DFT results

Q: What does HSE06-D3(BJ)//r²SCAN+rVV10 give for the reaction Hf* + 4 F* + 2 H2(g) → Hf vacancy + HfH2F2(g) + 2 HF(g) at a top Hf atom (originally bonded to already come out onto the surface, 6.3 Å from its site, and has 6 F) on fluorinated monoclinic HfO2(-111), with 18.3 F per nm² (in a rebuilt form of the surface, 1.31 nm² cell) (remark: r2SCAN+rVV10 missed its lab check on which materials etch; the surface has many rebuilt forms, and lower ones may exist; the surface is metastable, as it has a lower form)?
A: The overall reaction energy, normalised to the number of atoms removed is 6.74 eV.

Task: estimate the HSE06-D3(BJ)//r²SCAN+rVV10 result for the reaction Zr* + 4 F* + 2 CH4(g) → ZrF2(CH3)2(g) + 2 HF(g) at the added Zr atom (originally bonded to 6 F) on β-ZrF4(100) plus one ZrF4 formula unit (1.54 nm² cell) (remark: r2SCAN+rVV10 missed its lab check on which materials etch).
Answer: overall reaction energy, normalised to the number of atoms removed 6.26 eV

Q: What does rev-vdW-DF2//r²SCAN+rVV10 give for the reaction In* + 3 F* + TMEDA(g) → In vacancy + InF3(TMEDA)(g) (TMEDA = tetramethylethylenediamine) at a top In atom (originally bonded to 3 O and 3 F) on F-covered bixbyite In2O3(111) with 3.4 F atoms per nm² (1.78 nm² cell) (remark: not checked against measurements)?
A: The overall reaction energy, normalised to the number of atoms removed is 3.32 eV.

Task: estimate the rev-vdW-DF2//r²SCAN+rVV10 result for the reaction Zn* + 2 F* + 2 NH3(g) → Zn vacancy + ZnF2(NH3)2(g) at a top Zn atom (originally bonded to 5 F) on ZnF2 (110) (1.65 nm² cell) (remark: not checked against measurements).
Answer: overall reaction energy, normalised to the number of atoms removed 1.54 eV

Q: What does RPBE//r²SCAN+rVV10 give for the etch reaction HfF4(s) + HNMe2(g) → HfF3(NMe2)(g) + HF(g) of bulk solid phase of HfF4 (C2/c) (remark: only r2SCAN+rVV10 has a lab check's verdict)?
A: The overall reaction energy, normalised to the number of atoms removed is 1.66 eV.

Q: What does rev-vdW-DF2//r²SCAN+rVV10 give for the reaction Al* + 3 H(Me2amd)(g) → Al vacancy holding 3 H + Al(Me2amd)3(g) (Me2amd = N,N'-dimethylacetamidinate) at a top Al atom (originally bonded to 3 O) on clean amorphous Al2O3 surface (1.11 nm² cell) (remark: r2SCAN+rVV10 missed its lab check on which materials etch; one patch of a glass that a learned potential made)?
A: The overall reaction energy, normalised to the number of atoms removed is -1.68 eV.

Task: estimate the ωB97M-V//r²SCAN+rVV10 result for the reaction Zr* + 4 F* + 2 Al(CH3)3(g) → Zr vacancy + ZrF2(CH3)2(g) + 2 AlF(CH3)2(g) at a top Zr atom (originally bonded to 6 F) on β-ZrF4(-111) (1.80 nm² cell) (remark: r2SCAN+rVV10 missed its lab check on which materials etch).
Answer: overall reaction energy, normalised to the number of atoms removed 3.28 eV

Q: What does RPBE//r²SCAN+rVV10 give for the etch reaction PdCl2(s) + PMe3(g) → PdCl2(PMe3)(g) of bulk PdCl2 (Pnnm) (remark: only r2SCAN+rVV10 has a lab check's verdict)?
A: The overall reaction energy, normalised to the number of atoms removed is -1.12 eV.

Q: What does HSE06-D3(BJ)//r²SCAN+rVV10 give for the reaction Hf* + 4 Cl* + 3 Hhfac(g) → Hf vacancy + HfCl(hfac)3(g) + 3 HCl(g) at a top Hf atom (originally bonded to 4 O and 3 Cl) on chlorinated monoclinic HfO2(-111), with 9.2 Cl per nm² (1.31 nm² cell) (remark: r2SCAN+rVV10 missed its lab check on which materials etch; includes the strain of a crowded layer; may include a rearrangement of the surface)?
A: The overall reaction energy, normalised to the number of atoms removed is 1.11 eV.

Task: estimate the rev-vdW-DF2//r²SCAN+rVV10 result for the reaction La* + 3 F* + 2 H2(g) → La vacancy + LaH2F(g) + 2 HF(g) at a top La atom (originally bonded to 9 F) on LaF3(0001) (1.33 nm² cell) (remark: r2SCAN+rVV10 missed its lab check on which materials etch).
Answer: overall reaction energy, normalised to the number of atoms removed 10.37 eV

Q: What does ωB97M-V//r²SCAN+rVV10 give for the reaction Al* + 3 F* + 3 Hacac(g) → Al vacancy + Al(acac)3(g) + 3 HF(g) at a top Al atom (originally bonded to 5 F) on non-crystalline AlF3 (1.39 nm² cell) (remark: r2SCAN+rVV10 missed its lab check on which materials etch; one site of one small amorphous model)?
A: The overall reaction energy, normalised to the number of atoms removed is 2.86 eV.

Task: estimate the r²SCAN+rVV10 result for the etch reaction ScF3(s) + 2 HCl(g) → ScFCl2(g) + 2 HF(g) of bulk solid phase of ScF3 (Pm-3m).
Answer: overall reaction energy, normalised to the number of atoms removed 4.00 eV